Calculated properties

HSE06 on r²SCAN geometries run on InGaZnO₄ (amorphous, low density, 4.75 g/cm³), O atom (bonded to 3 In and 1 Ga; 2.75 Å from the defect) at an O vacancy holding one H (charge +1; as H on metal; the missing O was bonded to 3 In; nearest metals In at 2.0 Å, In at 2.2 Å, In at 2.3 Å, Ga at 3.2 Å and Zn at 3.6 Å) (remark: such values missed their lab check; a learned potential made the glass) finished: ¹⁷O QCC (C_Q) = -0.65 MHz
r²SCAN+rVV10 run on clean Mo(110) surface, inhibitor layer of pyridine (bound by pyridine → C5H4N* + ½ H2), slab cell with a surface area of 1.54 nm² (remark: this method missed its lab check on layers' densities and losses) finished: coverage-dependent reaction energy per added molecule (0 to 0.7 molecules per nm²) = -2.46 eV, coverage-dependent reaction energy per added molecule (0.7 to 1.3 molecules per nm²) = -2.07 eV, coverage-dependent reaction energy per added molecule (1.3 to 2 molecules per nm²) = -1.74 eV, coverage-dependent reaction energy per added molecule (2 to 2.6 molecules per nm²) = -2.04 eV, coverage-dependent reaction energy per added molecule (2.6 to 3.3 molecules per nm²) = -2.33 eV, coverage-dependent reaction energy per added molecule (3.3 to 3.9 molecules per nm²) = -1.79 eV
CCSD(T)//ωB97X-D3(BJ) run on CrO₂Br + Br⁺ + 2e⁻ channel in the electron ionization of gas-phase CrO₂Br₂ (remark: not checked against measurements; some of this molecule's thresholds have a large triples correction; spin-contaminated) finished: minimum energy thermochemically required for the reaction at 0 K = 14.55 eV
r²SCAN molecular dynamics run on α-quartz SiO2(10-10) with 7.6 vicinal silanols per nm², recoil ejection of H from the surface, H recoil perpendicular to and away from the surface, outermost site, 1 H–O surface bond, cell area 1.31 nm², 0 K (remark: not checked against measurements) finished: outward kinetic energy of escaped hydrogen (estimated, 7.694 eV recoil) = 0.19 eV, outward kinetic energy of escaped hydrogen (estimated, 8.372 eV recoil) = 1.16 eV